| Formula | Symmetry | System | Method | Electron work function [eV] |
|---|---|---|---|---|
| InCuPtNi | Pmmm | (011) surface plane, spin-paired calculation | r²SCAN | 4.5 |